Calculated properties

HSE06 ΔSCF on r²SCAN geometries run on amorphous InGaZnO4 of low density (5.24 g/cm³), In atom (with a share of the trapped electrons; neighbours O at 2.16, 2.18, 2.20 and 2.29 Å; nearest metal Ga at 2.64 Å; 2.96 Å from the defect) at interstitial H (charge -1; as a hydroxyl; nearest metals Zn at 2.7 Å, In at 2.8 Å, Ga at 2.8 Å, In at 3.0 Å and Zn at 3.1 Å) (remark: not checked against measurements; a learned potential made the glass; metals trap two of the electrons, and in HSE06 such forms are almost never as stable as charge +1; includes a lasting rearrangement of the glass; without the cell's charged background, about 0.2 eV higher per unit of positive charge) finished: core-level In 3d binding-energy shift (relative to its element's mean in the defect-free film) = -0.69 eV